Task: estimate the ωB97M-V//PBE0-D3(BJ) result for the gas-phase reaction AlCl(OH)2 → AlCl(OH) + OH (remark: not checked against measurements).
Answer: bond dissociation enthalpy at 298 K 537.4 kJ/mol, ΔG (298 K, 1 bar) 491 kJ/mol, ΔG (500 K, 1 bar) 459 kJ/mol and ΔG (700 K, 1 bar) 428 kJ/mol

Q: What does ωB97X-D3(BJ) give for the gas-phase oxidative addition RhCp + HI → RhHCpI?
A: The Hirshfeld charge q_Rh in reactant 1 is 0.23 e, the length of the reacting I–H bond in the second reactant is 1.61 angstrom, the second-reactant Mayer bond order for the I–H bond that undergoes reaction is 0.99 and the charge on the iodine centre in the second reactant by Hirshfeld partitioning is -0.06 e.

Q: What does ωB97M-V//r²SCAN+rVV10 give for bis(ethylcyclopentadienyl)ruthenium adsorbed on fully H-covered 4H-SiC(0001) with one adatom on each top Si site (surface cell area 0.98 nm²) (remark: not checked against measurements; crowded by its periodic images; on the hexagonally stacked one of this polytype's two terraces)?
A: The non-dissociative adsorption energy (negative if bound) is -0.77 eV.

Task: estimate the HSE06 (partly with r²SCAN force constants) + T-matrix and Boltzmann transport result for P(Zn) in B4 ZnO (charge state +3, free-carrier scattering neglected, defect concentration 1 × 10²⁰ cm⁻³, directionally averaged) (remark: the same calculation in r2SCAN missed its lab check on dopants that give free carriers; the defect's scattering is probably a little low).
Answer: phonon thermal conductivity degradation (T = 300 K) 56 % and additional thermal resistivity at 300 K 23 m K/kW